DFT results

Crystal, Symmetry, Method, Result
tetragonal LiAlTe2, "P41212, No. 92", r²SCAN+rVV10, density 3.90 g/cm³; energy above competing phases 47 meV/atom; cohesive energy 3.37 eV/atom
ZrNBr, Pmmn, optB86b-vdW, net moment 0.00 μB per atom